Calculated properties

We ran PBE0@PBE on a sheet of ordered In0.5Ga0.5Se0.5Te0.5 and found that its computed lowest direct bandgap is 1.788 eV.
We ran HSE06@PBE on HfF2I2 [Cmmm] (+1.6% uniaxial strain along [100]) and found that its computed band gap is 2.82 eV.
When ZnCu2 [I4/mmm] (+1% biaxial strain in the (001) plane) is calculated with PET-MAD-S 1.6 (machine-learned potential) (remark: without LO-TO splitting), the ω_max(Γ) is 201 cm^-1.
We ran MACE-MPA-0 (machine-learned potential) on BaSb2W [I4/mmm] and found that its volume is 28.7 Å³ per atom.
When Pb2Cd3S4Se [Imm2] (-0.75% biaxial strain in the (001) plane) is calculated with PBEsol, the conduction-band effective mass is 1.21 m_0.
We ran PBE on Ag2AuSn [Pm] and found that its computed band gap is 0.00 eV.
We ran PBE on Ga4InN5 [R-3m] (remark: doubtful: it includes the strain energy of another functional's geometry) and found that its E_f is 0.11 eV per atom.
When AsCd2I [P-6m2] is calculated with PBE, the average DOS within approximately ±0.2 eV of the Fermi level is 0.227 states/eV per atom and the mean magnitude of the group velocity on the Fermi surface is 4.747 10⁵ m/s.
When Ba2O6PbZr [P4/mmm] is calculated with SevenNet-0 (machine-learned potential), the lowest zone-center optical phonon frequency (negative if imaginary) is 64.13 cm^-1.
When HfNiSi [F-43m] ((001) biaxial strain, ε = +1.5%) is calculated with LDA (remark: doubtful), the conduction-band effective mass is 0.70 m_0.
When ordered Ga0.5Al0.5Bi [P3m1] ([0001] axis strained uniaxially by -3%) is calculated with PBEsol, the volume is 31.3 Å³ per atom.
We ran r²SCAN on Br4Cl2LaSc [Pm] ([001] axis strained uniaxially by -1.5%) (remark: doubtful: the cell may not be fully relaxed) and found that its computed lowest direct bandgap is 2.764 eV.
When unstrained As2S3 (phase not stated) is measured, the smallest direct gap is 2.8 eV (single crystal, absorption). We ran LDA on As2S3 [P-1] (-0.75% uniaxial strain along [100]) and found that its computed lowest direct bandgap is 1.683 eV.
When ordered AlP0.5Sb0.5 [R3m] ((10-10) biaxial strain, ε = -1%) is calculated with HSE06, the computed lowest direct bandgap is 1.076 eV.
We ran MACE-MPA-0 (machine-learned potential) on ordered In0.5Al0.5GaAsBi [Pm] and found that its bulk modulus B is 44 GPa.
We ran PBE0@PBE on Ge2N4Si [Imma] and found that its computed band gap is 4.28 eV.
We ran LDA on zinc-blende GaSb [F-43m] (-1.5% uniaxial strain along [110]) and found that its volume is 27.5 Å³ per atom.
When SSb2Te2 [R3m] ((0001) biaxial strain, ε = +1.5%) is calculated with HSE06@PBE, the computed band gap is 0.50 eV.
When ZnSiO3 [Cm] (+2% uniaxial strain along [001]) is calculated with PBEsol, the computed band gap is 1.08 eV.
Experimentally, Ge (Fd-3m) has a highest zone-centre phonon of 300.6 cm⁻¹ (diamond, Raman). When Ge (germanium) is calculated with PET-OMat-S (machine-learned potential) (remark: without LO-TO splitting), the ω_max(Γ) is 277 cm^-1.
When ordered Ta0.5Nb0.5C [Pmm2] (in the TaNbN2 lattice) is calculated with PBE, the average DOS within approximately ±0.2 eV of the Fermi level is 0.712 states/eV per atom and the mean magnitude of the group velocity on the Fermi surface is 3.980 10⁵ m/s.
When BeZn3S4 [R3m] is calculated with PBEsol, the lattice constant a is 3.701 angstrom, the c-axis lattice parameter is 36.38 angstrom, the theoretical density is 3.849 g/cm³ and the mean nearest-neighbor separation is 2.233 angstrom.
When ordered NaBr0.75Cl0.25 [Pm-3m] ((001) biaxial strain, ε = +1%) is calculated with optB88-vdW, the conduction-band effective mass is 0.34 m_0.
Experimentally, unstrained AlAs (F-43m) has a band gap of 2.17 eV (298 K). We ran r²SCAN on wurtzite AlAs [P63mc] (+2.4% biaxial strain in the (10-10) plane) and found that its computed band gap is 1.80 eV.